Computed values

compound & symmetry & system & functional & remark & result \\
\hline
orthorhombic Al$_{2}$YLa & Amm2 & - & vdW-DF-cx & doubtful: it includes the strain energy of another functional's geometry & relative energy vs. the P4/mmm polymorph 42.48 meV atom⁻¹ \\
rhombohedral CdSnPb$_{2}$Te$_{4}$ & R3m & 20% unlike-species pairs, R3m ordering & MS-B86bl & doubtful: it includes the strain energy of another functional's geometry & energy relative to the ordered R$\bar{3}$m structure 1.733 meV atom⁻¹ \\